Simulation summary

- monoclinic HfO₂, V_O–V_Hf, 3-coordinate O site, mean O–Hf bond length 2.08 Å, spin-only moments 2 μB (charge +2) and 1 μB (charge +1): DFT (r2SCAN) (remark: one charge would lose its carrier to a band; from an extrapolated curve; such values missed their lab check) structural relaxation energy of the q = +2 state from the atomic positions of the q = +1 state 1.02 eV, dimensionless Huang–Rhys coupling constant S for the defect relaxing in charge state +2 from its charge +1 geometry 32
- rutile GeO₂, Mn_Ge defect, charge 0, spin 3/2, about D2h symmetry, nucleus: Ge with 6 O at 1.87 to 1.91 Å, 2.87 Å from the atom with the most spin, mean of 2 alike: hybrid DFT (HSE06) (remark: the isotropic part lacks core polarization) principal HFCC A(⁷³Ge), smallest in magnitude -5.27 MHz, ⁷³Ge principal hyperfine coupling constant of intermediate magnitude -5.31 MHz, principal component of A(⁷³Ge) with the largest absolute value -6.04 MHz
- (111) face of β-PbF₂, reaction Pb* + NH3(g) → Pb(NH3)* at a top Pb atom (originally bonded to 7 F), surface unit cell of 1.35 nm²: r2SCAN+rVV10 (remark: not checked against measurements) ΔE of ligand uptake -0.57 eV
- bare anatase TiO2(101), F atom (bonded to C; one of 2 alike) of intact adsorbed CHF3, coverage 0.86 per nm²: PBEsol ΔSCF on r2SCAN+rVV10 geometries (remark: its lab check passed, but had no case like this) BE(F 1s) relative to E_vac of the surface prior to adsorption (single-line experimental calibration) 693.62 eV